At the r2SCAN+rVV10 level, a rutile cell of 8 TiO2 formula units in which hafnium replaces 1 of the titanium atoms (C2/m phase in a (110) film, misfit strain u_m = +2%, referred to ideal rutile axes a ≤ b) (remark: this method missed its lab check; functionals disagree on whether it's polar; for one orientation of the dopants; its symmetry isn't settled; r2SCAN+rVV10 missed a lab check of how strain shifts anatase's soft mode; undoped rutile TiO2 comes out much too soft) shows a soft-mode wavenumber along a of 26 1/cm, a soft-mode frequency along the b axis of 26 1/cm, a soft phonon frequency for polarization along c of 14 1/cm, a Δε_soft/ε_ion along a of 0.77, a Δε_soft/ε_ion along b of 0.77 and a c-axis soft-mode contribution normalized to the c-axis ionic dielectric constant of 0.96. According to optB88-vdW//rev-vdW-DF2, the reaction NH2* + O* → NH* + OH* on Si-terminated C54-TiSi2(111) (remark: not checked against measurements) has a reaction energy with each species adsorbed separately of 0.57 eV. At the transition-state theory on r2SCAN+rVV10 level, the reaction HfCl4 → HfCl3* + Cl* at a full inhibitor layer of hexafluoroacetylacetone (enol) (bound by Hhfac → C5HO2F6* + ½ H2; 2.7 per nm²) on bare Cu(111) (1.48 nm² cell, gas at 10 Pa) (remark: not checked against measurements; from a constrained structure, not a true saddle; the inhibitors move aside, over an unknown barrier; the top may be a constrained point on the way into the layer; with estimated vibrations) shows a log10 A (s⁻¹), reaction from the adsorbed state, 250 °C of 14.0 and a log10 of the rate constant from the adsorbed state in s⁻¹ at 250 °C of 7.4. According to ωB97M-V//ωB97X-D3(BJ), the gas-phase dissociation CH2FCHF2⁺ → CHF2CH2⁺ (rearranged) + F (parent molecule: 1,1,2-trifluoroethane) (remark: not checked against measurements) has a ΔE_diss(0 K) of 0.85 eV. At the transition-state theory with Eckart tunneling on ωB97M-V//ωB97X-D3(BJ) level, the homogeneous gas reaction in which BF3 and BCl3 swap ligands to yield BClF2 and BCl2F (remark: not checked against measurements) shows a log10 of the bimolecular rate constant in cm³/(molecule·s) at 100 °C (high-pressure limit) of -22.7, a log10 of the bimolecular rate constant in cm³/(molecule·s) at 200 °C (high-pressure limit) of -20.9, a log10 of the bimolecular rate constant in cm³/(molecule·s) at 300 °C (high-pressure limit) of -19.7 and a log10 of the bimolecular rate constant in cm³/(molecule·s) at 400 °C (high-pressure limit) of -18.8. At the LAK ΔSCF on r2SCAN geometries level, an In atom (neighbours O at 2.09, 2.13, 2.19, 2.22, 2.33 and 2.36 Å; nearest metal Ga at 3.24 Å) in amorphous mixed oxide of indium, gallium and zinc in the atomic proportions 2:1:3 (defect-free quenched configuration #1) (remark: not checked against measurements; a learned potential made the glass) shows an In 3d binding energy relative to the average for indium in the defect-free film of 0.08 eV. According to transition-state theory on ωB97M-V//PBE0-D3(BJ), the gas-phase reaction IrCl(PF3)2 + NH3 → Ir(NH2)(PF3)2 + HCl (remark: not checked against measurements; the saddle lies below the separated products; the barrier from the reactants' complex may be much higher) has a log10(k′/s⁻¹), with k′ the pseudo-first-order rate constant at 100 Pa co-reactant and 200 °C of -3.6, a log10(k′/s⁻¹), with k′ the pseudo-first-order rate constant at 100 Pa co-reactant and 300 °C of -2.5 and a log10(k′/s⁻¹), with k′ the pseudo-first-order rate constant at 100 Pa co-reactant and 400 °C of -1.7. According to rev-vdW-DF2, the band of the scissor of GeH2 bonded to two Ge (2 modes per cell) at the reacting site before the step H* + H* → H2(g) (with both atoms from the first of two neighbouring top atoms that aren't dimerised (GeH-H and GeH-H); each site atom also has an outer H) on H-terminated Ge(001)-(2×1) (cell covering 2.6 square nanometres) (remark: not checked against measurements) has an IR band intensity per simulation cell (electric field along the surface normal) of 20 km/mol. According to HSE06, the complex formed by the oxygen vacancy and a substitutional zirconium impurity at the hafnium site (V_{O}–Zr_{Hf}) in monoclinic HfO2 (space group No. 14) (O site with 4 Hf ligands, mean bond length 2.20 Å, net spin moment 1 μB when the charge is -1 and 0 μB when it is -2) (remark: the spin is unsure) has a mass-weighted atomic displacement between the relaxed -1 and -2 charge states of 1.92 amu^½ Å and a largest single-atom relaxation between charge states -1 and -2 of 0.09 angstrom. At the r²SCAN level, B1-phase GaN with Sc occupying 4.17% of cation sites (fully relaxed Ga46Sc2N48 supercell, one special quasi-random structure) shows a lattice parameter a of 4.232 angstrom. At the PBE0-D3(BJ) level, the gas-phase reaction Ga(tBu)3 + NH3 → Ga(tBu)2(NH2) + isobutane (remark: not checked against measurements) shows a reaction enthalpy ΔH_r at T = 298 K of -85.8 kJ mol⁻¹ and a reaction entropy ΔS_r (298 K, 1 bar) of 36 J/(mol K). According to one-shot HSE06 on r2SCAN+rVV10 orbitals and geometries, a free-standing ZrO2 slab (parent phase: polar orthorhombic Pca21, orientation: (001), cation layers: 6) (polar axis c, with 1 × (O²⁻ added on the positive face and O²⁻ taken off on the negative face) per 27 Å² cell, faces named by its polarization as cut) (remark: not checked against measurements) has a parent-crystal ΔE vs. bulk monoclinic (P21/c) of 62.4 meV per cation. According to r²SCAN, the complex formed by a carbon interstitial and a substitutional phosphorus impurity at the carbon site (C_{i}–P_{C}) in 4H-SiC (space group No. 186) (4H polytype, -1 charge state, C site with 4 Si neighbors at 1.88–1.90 Å) (remark: such values missed their lab check; the frozen core may make Si's shifts 10 to 20% too large) has an initial-state Si 2p core-level shift ΔE_B with respect to the perfect crystal for the atom at 3.7 Å from the defect centre of -0.72 eV and an initial-state Si 2p core-level shift ΔE_B with respect to the perfect crystal for the atom at 4.3 Å from the defect centre of -0.27 eV. According to r2SCAN on r2SCAN+rVV10 geometries, a free-standing Hf0.5Zr0.5O2 slab (parent phase: tetragonal P42/nmc, orientation: (100), cation layers: 8) (4 H2O adsorbed on each side of the slab per 37 Å² cell, Hf and Zr on alternating planes, indexed to a 3.6 × 3.6 × 5.2 Å bulk cell) (remark: the same calculation in r2SCAN+rVV10 missed its lab check) has a surface energy (mean of both faces, relative to the crystal and free H2O at 0 K) of -0.52 J/m². At the RPBE//rev-vdW-DF2 level, the reaction BOH* → OH* + B* on Mo(110) (remark: not checked against measurements) shows a reaction energy with each species adsorbed separately of 0.30 eV. At the r2SCAN+rVV10 level, zinc blende Al0.75Sc0.25N with Ga on 50% of the cation sites (stress-free, one quasi-random Ga24Sc12Al12N48 cell) shows a lattice parameter a of 4.552 angstrom.